1. CdHgS$_{2}$ (space group Cm): PET-OMat-S (machine-learned potential) formation energy referenced to the P63mc phases of CdS and HgS 2.491 meV atom⁻¹
2. CdHg$_{2}$S$_{3}$ (space group Cmc2$_{1}$): r²SCAN+D3(BJ)-ATM+SOC (remark: doubtful: it includes the strain energy of another functional's geometry) formation energy referenced to the P63mc phases of CdS and HgS 2.963 meV atom⁻¹